Simulation summary

| formula | space group | system | theory | bulk modulus B [GPa] |
|---|---|---|---|---|
| HgGaSbSe | R3m, no. 160 | - | SG4 | 51 |
| HfPd9Ga2 | P4/mmm, no. 123 | in the HfPd9Sn2 lattice | PET-MAD-S 1.6 (machine-learned potential) | 116 |
| Sr3SnS | Pm-3m, no. 221 | - | AM05 | 33 |
| Ba2CaSe3 | P-3m1, no. 164 | in the Ba2CaS3 lattice | DFT (PBEsol) | 68 |
| CaSnCl6 | R-3, no. 148 | in the CaTiCl6 lattice | PET-OMat-S (machine-learned potential) | 22 |
| Hf4Se5S3 | Pm, no. 6 | - | r2SCAN+D3(BJ) | 35 |
| VCoSi | P-62m, no. 189 | - | MACE-MPA-0 (machine-learned potential) | 198 |
| Ag2CuSn | P4/mmm, no. 123 | - | PET-OMat-S (machine-learned potential) | 80 |
| Pd5Mg | P-62m, no. 189 | - | MACE-MPA-0 (machine-learned potential) | 124 |
| InGaN2 | Pmc21, no. 26 | - | DFT (PBEsol) | 159 |
| TaW3Ir2 | Cmmm, no. 65 | in the TaW3Cu2 lattice | MACE-MPA-0 (machine-learned potential) | 458 |
| TiRuCoAl | Pmmm, no. 47 | - | DFT (r2SCAN) | 214 |